Nb₅SiB₂ in I4/mcm by r²SCAN → K_0 227 GPa
1T''-NbTe₂ by r2SCAN+rVV10 → formation energy per atom -0.55 eV atom⁻¹
MgHg₂Te₃ in Cc, (010) slab by r²SCAN (remark: on (010), C next to Mg, H to Te) → r²SCAN barrier height ΔE‡ for dissociating adsorbed CH₄ 2.22 eV, r2SCAN CH₄(g) dissociative chemisorption barrier 2.08 eV, adsorption energy ΔE_ads of CH₄ dissociated into neighboring fragments, calculated with r2SCAN 1.79 eV, r²SCAN transition state energy for dissociative chemisorption of CH₄ 2.08 eV
TcAs₄ in P1̄ by r²SCAN → K_0 117 GPa